Simulation summary

Crystal, Functional, Remark, Log10 of the forward rate constant in s⁻¹ (200 °C), Log10 of the forward rate constant in s⁻¹ (300 °C), Log10 of the forward rate constant in s⁻¹ (400 °C), "Log10 of the backward rate constant in s⁻¹ (300 °C, per site at unit coverages)"
ZnBr* → Zn* + Br* on Mo(110), harmonic transition-state theory on rev-vdW-DF2, this method missed its lab check on barriers, 11.9, 12.0, 12.0, 6.8
the reaction Ru(C2H5)Cp(CO)* → Ru(C2H5)(CO)* + (Cp)* on Ru(10-15), harmonic transition-state theory on rev-vdW-DF2, "this method missed its lab check on barriers; the barrier may be too low, as DFT didn't follow the whole path; the barrier may be far too high, as the path may not begin at the reactant's lowest pose", 7.9, 8.8, 9.4, 5.2